* C dangling bond (backed by three Si, a C adatom over a second-layer C) with added NH2 near the interface of SiO2 on the polar faces of 4H-SiC, 0.4 Å into the a-SiO₂ from interface 1, (0001) Si face of 4H-SiC in contact with SiO₂: HSE06 (remark: one site in one model; the site was built around H, so may be tight; a lower structure may be missing; the passivant also bonds to other atoms; the defect moves or rebonds away from this site; not checked against measurements) passivation reaction energy (negative if exothermic) exchanging atoms with N2 molecules and H2 molecules (Fermi level at mid-gap of 4H-SiC) -1.49 eV, passivation ΔE (exothermic negative) for reaction with NH₃ giving off 1/2 H₂, Fermi level at gap center of 4H-SiC -0.38 eV